Computed values

formula & system & theory & remark & result \\
\hline
clean W(110) & tetrakis(dimethylamido)hafnium adsorbed on a full inhibitor layer of benzoic acid (bound by PhCOOH → C7H5O2* + ½ H2; 2.0 per nm²), 1.48 nm² cell & transition-state theory on optB88-vdW//r2SCAN+rVV10 & not checked against measurements; with estimated vibrations & Arrhenius activation energy of molecular desorption at 250 °C 0.95 eV; log10(k$_{des}$/s⁻¹) for molecular desorption at 150 °C 7.8; log10(k$_{des}$/s⁻¹) for molecular desorption at 250 °C 9.9; log10(k$_{des}$/s⁻¹) for molecular desorption at 350 °C 11.4 \\
a-Si$_{2}$N$_{2}$O with mixed termination (1.7 NH$_{2}$ + 3.4 OH + 3.4 NH per nm²) & bis(cyclopentadienyl)ruthenium adsorbed, 1.18 nm² cell & transition-state theory on optB88-vdW//r2SCAN+rVV10 & not checked against measurements; one patch of a glass that a learned potential made; the slab has a lower form & Arrhenius activation energy of molecular desorption at 250 °C 0.78 eV; log10(k$_{des}$/s⁻¹) for molecular desorption at 150 °C 7.3; log10(k$_{des}$/s⁻¹) for molecular desorption at 250 °C 9.1; log10(k$_{des}$/s⁻¹) for molecular desorption at 350 °C 10.2; log10(k$_{des}$/s⁻¹) for molecular desorption at 450 °C 11.1 \\